We ran HSE06 on C on N's site next to S on N's site in BN (space group F-43m) (charge +1, spin 1/2, about Cs symmetry, nucleus: B with 4 N at 1.56 to 1.58 Å, 3.97 Å from the atom with the most spin) (remark: in a test radical the isotropic part was over 25% off the all-electron value) and found that its ¹¹B isotropic HFCC is 3.28 MHz and its dipolar hyperfine coupling T of ¹¹B (A∥ = a_iso + 2T) is 2.09 MHz.